According to HSEsol, the (100) surface of Co3AlSi5 [C2/c] (11.4 Å film) (remark: doubtful: it includes the strain energy of another functional's geometry) has a surface energy of 2.11 J/m².
According to MACE-MPA-0 (machine-learned potential), monoclinic Ga3PAs2 (100) [C2] (5.9 Å slab) has a surface energy of 0.67 J/m².
At the PBEsol level, tetragonal Pt7Hf (100) [I4/mmm] (5.9 Å slab) shows a surface energy of 2.38 J/m².
At the HSE06 level, the (100) surface of Ag5Al4 [I4/mmm] (8.7 Å film) (remark: doubtful: it includes the strain energy of another functional's geometry) shows a surface energy of 0.98 J/m².
According to PBEsol, tetragonal ZnCuTi4 (110) [P4/mmm] (6.2 Å slab) has a surface energy of 2.16 J/m².
At the PBEsol level, the (010) surface of Na2CuF4 [P21/c] (13.8 Å film) shows a surface energy of 0.46 J/m².
According to SevenNet-0 (machine-learned potential), the (100) surface of FePtCu2 [I-4m2] (3.7 Å film) has a surface energy of 1.59 J/m².
According to PBEsol, the (010) surface of LaGa3 [C2/m] (10.6 Å film) has a surface energy of 1.09 J/m².